r2SCAN gives Ti4AuIn [Cmmm] an electronic density of states at the Fermi level N(E_F) of 0.63 per eV per atom.
r2SCAN gives Ho2RhSi3 [P63/mmc] an electronic density of states at the Fermi level N(E_F) of 0.25 per eV per atom.